r2SCAN meta-GGA gives L12 ZrRh3 an interband ε2 (3 eV) of 22 and an interband ε2 (5 eV) of 11. r2SCAN meta-GGA predicts that Sc4Pt3Sn (R-3m, No. 166) has an interband ε2 (0.5 eV) of 71, an interband ε2 (0.75 eV) of 54, an interband ε2 (1 eV) of 41, an interband ε2 (1.25 eV) of 24, an interband ε2 (1.5 eV) of 16 and an interband ε2 (2 eV) of 9.6. r2SCAN meta-GGA gives YNiRhIn (F-43m, No. 216) an interband ε2 (3 eV) of 7.8 and an interband ε2 (5 eV) of 9.0. r2SCAN meta-GGA predicts that ScZr2Ru (Imm2, No. 44) has an interband ε2 (0.5 eV) of 48, an interband ε2 (0.75 eV) of 54, an interband ε2 (1 eV) of 32, an interband ε2 (1.25 eV) of 27, an interband ε2 (1.5 eV) of 27 and an interband ε2 (2 eV) of 25. r2SCAN meta-GGA predicts that La2NiPd4Ga3 (P-4m2, No. 115) has an interband ε2 (0.5 eV) of 87, an interband ε2 (0.75 eV) of 43, an interband ε2 (1 eV) of 30, an interband ε2 (1.25 eV) of 26, an interband ε2 (1.5 eV) of 23 and an interband ε2 (2 eV) of 13. r2SCAN meta-GGA predicts that Nb5Te4 (I4/m, No. 87) has an interband ε2 (3 eV) of 13 and an interband ε2 (5 eV) of 9.8. r2SCAN meta-GGA gives BaPd3Sn (Imma, No. 74) an interband ε2 (3 eV) of 8.6 and an interband ε2 (5 eV) of 4.0. r2SCAN meta-GGA predicts that La2PdCu3Al4 (P-4m2, No. 115) has an interband ε2 (3 eV) of 7.2 and an interband ε2 (5 eV) of 8.3. r2SCAN meta-GGA predicts that HfZrBiP (P6_3mc, No. 186) has an interband ε2 (0.5 eV) of 54, an interband ε2 (0.75 eV) of 44, an interband ε2 (1 eV) of 33, an interband ε2 (1.25 eV) of 27, an interband ε2 (1.5 eV) of 22 and an interband ε2 (2 eV) of 17. r2SCAN meta-GGA predicts that ScCo2GeC (Cmcm, No. 63) has an interband ε2 (0.5 eV) of 32, an interband ε2 (0.75 eV) of 25, an interband ε2 (1 eV) of 31, an interband ε2 (1.25 eV) of 26, an interband ε2 (1.5 eV) of 22 and an interband ε2 (2 eV) of 18. r2SCAN meta-GGA gives Ni9GaAs2 (P4/mmm, No. 123) an interband ε2 (0.5 eV) of 39, an interband ε2 (0.75 eV) of 34, an interband ε2 (1 eV) of 50, an interband ε2 (1.25 eV) of 72, an interband ε2 (1.5 eV) of 60 and an interband ε2 (2 eV) of 25. r2SCAN meta-GGA predicts that NbCrGaC (P-3m1) has an interband ε2 (0.5 eV) of 39, an interband ε2 (0.75 eV) of 50, an interband ε2 (1 eV) of 31, an interband ε2 (1.25 eV) of 37, an interband ε2 (1.5 eV) of 24 and an interband ε2 (2 eV) of 21.